Computed values

When tetragonal La2Pt3AlSi4 (P-4m2, No. 115) is calculated with DFT-r2SCAN, the intraband plasma frequency is 4.48 eV, the RMS Fermi velocity is 6.34 ×10⁵ m/s, the bulk resistivity × electron mean free path is 17.1 ×10⁻¹⁶ Ω m², the minimum plasma frequency is 2.34 eV, the Drude plasma energy (maximum over directions) is 5.24 eV and the figure of merit ρλ along the optimal transport axis is 12.8 ×10⁻¹⁶ Ω m².
We ran DFT-r2SCAN on tetragonal V5MoAl2 (P-4m2, No. 115) and found that its Re εr at 633 nm wavelength is -2.6 and its imaginary part of the relative permittivity at 633 nm is 31.
When hexagonal ScTaN2 (P63/mmc, No. 194) is calculated with HSE06 with spin–orbit coupling, the largest principal hole effective mass is 1.1 m_0, the hole density-of-states effective mass is 0.11 m_0 and the effective density of states in the valence band at 300 K is 9.4e+17 cm⁻³.
When Sr3Pt4Ga7 (C2/m) is calculated with DFT-r2SCAN, the mean atomic volume is 19.8 Å³/atom.